DFT results

Compound	Case	Method	Remark	Result
the reaction NH3* + O* → NH2* + OH* on Ir(111) precovered with 7.8 O per nm²	1.03 nm² cell	harmonic transition-state theory on optB88-vdW//rev-vdW-DF2	the same calculation in rev-vdW-DF2 missed its lab check on clean surfaces' barriers	base-10 logarithm of the per-site forward rate constant in s⁻¹ at 200 °C and unit coverages 5.6; base-10 logarithm of the per-site forward rate constant in s⁻¹ at 300 °C and unit coverages 7.0; base-10 logarithm of the per-site forward rate constant in s⁻¹ at 400 °C and unit coverages 8.0; log10 of the backward rate constant in site⁻¹ s⁻¹ at 300 °C and unit coverages 13.1
lone Pb atom on a substrate-free pristine 1T-ZrS₂ single layer	where it lands	r²SCAN+rVV10	the spin state depends on the k-mesh	Hirshfeld spin moment of Pb 0.04 Bohr magnetons; total spin moment of the cell 2 Bohr magnetons
gas-phase dissociation GaCl3(NHMe2)⁺ (in loosely held pieces) → GaCl2(NHMe2)⁺ + Cl	-	ωB97M-V//ωB97X-D3(BJ)	not checked against measurements	fragmentation energy at 0 K 1.54 eV
non-crystalline In–Ga–Zn oxide with [In]:[Ga]:[Zn] = 3:1:2	O atom (bonded to 2 In and 1 Ga at 1.82 to 2.10 Å), defect-free, quenched sample 2	LAK on r²SCAN geometries	such values missed their lab check; a learned potential made the glass	oxygen-17 quadrupolar coupling C_Q 4.27 MHz
gaseous MoOCl(NMe2)	name: chloro(dimethylamido)oxomolybdenum	CCSD(T)//ωB97X-D3(BJ)	not checked against measurements; a ground state's spin is unsure; spin-contaminated	vertical ionization potential 7.72 eV
Ru(0001) (clean surface)	MoCl5 adsorbed on a full inhibitor layer of trimethoxy(propyl)silane (bound by Si(nPr)(OMe)3 → SiC6H15O3* + ½ H2; 1.9 per nm²), less one molecule per cell,, 1.57 nm² cell, gas at 10 Pa	transition-state theory on r²SCAN+rVV10	not checked against measurements; with estimated vibrations	log₁₀ of the equilibrium fractional surface coverage of the undissociated molecule at 400 °C, reactions excluded 0.0
fourth transition state in the aqueous cleavage of the Hf-O bond of Hf(OH)3-OZr(OH)3 (a cluster model of doped or mixed HfO2) by HF2⁻	3 further explicit waters, etchant at 1 mol/L, a path on which the metal first binds the new group; at this point: Hf-O breaks	B3LYP-D4/C-PCM	-	Hf-O bond distance (bond to the leaving group) 3.330 Å; modulus of the imaginary frequency ωi 72 1/cm
CH₃Br/MoSi₂(101̄1) (hexagonal phase, Si termination)	-	optB88-vdW//rev-vdW-DF2	the same calculation in rev-vdW-DF2 missed its lab check on binding energies	adsorption free energy in the harmonic approximation at 200 °C and 10 Pa 0.59 eV; adsorption free energy in the harmonic approximation at 300 °C and 10 Pa 0.80 eV; adsorption free energy in the harmonic approximation at 400 °C and 10 Pa 1.00 eV